DFT results

| crystal | case | theory | remark | segregation energy from its most stable site in bulk Ru (negative if bound) [eV] |
|---|---|---|---|---|
| interstitial-site O at the 70° asymmetric boundary joining (10 -6 -4 1) and (8 -6 -2 -9) grain surfaces in Ru (hcp) | ML-potential energy ranking 56 of 137 (1 = lowest energy), solute loading 0.99 atoms per nm² | PBEsol | not checked against measurements | -1.04 |